Computed values

r2SCAN predicts that the (Si_La–H_i) defect complex in A-type lanthana (charge-state-specific ground-state geometry) (remark: not checked against measurements) has an algebraically smallest eigenvalue of Pij, the elastic dipole tensor, in the -2 charge state with EF at the valence-band edge (positive if the crystal expands) of 1.6 eV, an intermediate principal component of the defect elastic dipole in charge state -2, Fermi energy at the valence-band maximum, positive for a defect that expands the host of 6.0 eV and a highest elastic dipole principal value for the defect with charge -2, Fermi level at the top of the valence band (expansion positive) of 11.1 eV.